[r2SCAN] O vacancy with added NH near the interface of orthorhombic HfO2(100) on amorphous SiO2, in orthorhombic HfO2, 0.7 Å from interface 1 (remark: one site in one model; a lower state of another sort isn't counted; the passivant doesn't stay bonded at the defect; its depth differs with its charge; not checked against measurements): binding energy with respect to a gas-phase NH radical, positive when bound, with charge q = +2 before and after = 2.15 eV
[r2SCAN] O vacancy with added NH near the interface of HfO2/SiO2 on Si(001) (model 2), depth 0.0 Å in the Si, upper (001) face against SiO2, interface 1 (remark: one site in one model; not checked against measurements): binding energy with respect to a gas-phase NH radical, positive when bound, with charge q = 0 before and after = 5.65 eV, binding energy (positive if bound) relative to a free NH radical, Fermi level at the VBM of Si = 5.65 eV, energy released on binding a free NH radical, Fermi level at the middle of the Si band gap = 5.65 eV, passivation energy relative to a free NH radical (positive for binding), E_F at the conduction-band edge of Si = 5.65 eV
[r2SCAN] an O vacancy with added NH near the interface of amorphous SiO2 on amorphous InGaZnO4, 2.2 Å into the amorphous InGaZnO4 from interface 1 (remark: one site in one model; a lower structure may be missing; includes a wider rearrangement of the stack; not checked against measurements): binding energy with respect to a gas-phase NH radical, positive when bound, with charge q = +2 before and after = 2.43 eV
[r2SCAN] As vacancy with added NH near the interface of Al2O3 on cation-terminated In0.5Ga0.5As(001), 2.0 Å into the In0.5Ga0.5As from interface 1, its upper cation-terminated (001) face against Al2O3 (remark: one site in one model; includes a wider rearrangement of the stack; not checked against measurements): binding energy with respect to a gas-phase NH radical, positive when bound, with charge q = +1 before and after = 4.91 eV, binding energy with respect to a gas-phase NH radical, positive when bound, with charge q = 0 before and after = 4.31 eV, binding energy with respect to a gas-phase NH radical, positive when bound, with charge q = -1 before and after = 4.16 eV, binding energy of NH (positive for bound) referenced to the free NH radical, E_F at the valence-band maximum of In0.5Ga0.5As = 4.91 eV, binding energy (positive if bound) relative to a free NH radical, Fermi level at mid-gap of In0.5Ga0.5As = 4.91 eV, binding energy of NH (positive for bound) referenced to the free NH radical, E_F at the conduction-band minimum of In0.5Ga0.5As = 4.91 eV
[HSE06] O vacancy with added NH near the interface of amorphous HfO2 on amorphous In2O3, depth in a-In2O3 = 1.3 Å, relative to interface 1 (remark: one site in one model; a nearby site is lower; a lower state of another sort isn't counted; a lower structure may be missing; the passivant doesn't stay bonded at the defect; the defect moves or rebonds away from this site; includes a wider rearrangement of the stack; an unsure charge correction; its depth differs with its charge; not checked against measurements): E_bind(NH) (relative to the isolated radical, Fermi energy at the VBM of amorphous In2O3, positive if exothermic) = 9.85 eV, energy gained on binding a free NH radical with the Fermi energy at midgap in amorphous In2O3 = 5.78 eV
[HISS] oxygen vacancy with added NH near the interface of amorphous Al2O3 on β-Ga2O3(-201), 1.1 Å from interface 1 on the β-Ga2O3 side (remark: one site in one model; the passivant doesn't stay bonded at the defect; includes a wider rearrangement of the stack; not checked against measurements): binding energy with respect to a gas-phase NH radical, positive when bound, with charge q = +2 before and after = 3.76 eV, binding energy with respect to a gas-phase NH radical, positive when bound, with charge q = +1 before and after = 4.41 eV, binding energy (positive if bound) relative to a free NH radical (Fermi level at the VBM of β-Ga2O3) = 3.76 eV
[r2SCAN] regular As-As bond with added NH near the interface of Al2O3 on As-terminated GaAs(001), 1.0 Å beneath the top (001) surface of GaAs, As-terminated, in contact with Al2O3, interface 1 (remark: one site in one model; a lower structure may be missing; the passivant doesn't stay bonded at the defect; includes a wider rearrangement of the stack; not checked against measurements): binding energy with respect to a gas-phase NH radical, positive when bound, with charge q = -1 before and after = 5.05 eV, binding energy of NH (positive for bound) referenced to the free NH radical, E_F at the valence-band maximum of GaAs = 3.83 eV, binding energy (positive if bound) relative to a free NH radical, Fermi level at mid-gap of GaAs = 4.58 eV, binding energy of NH (positive for bound) referenced to the free NH radical, E_F at the conduction-band minimum of GaAs = 5.44 eV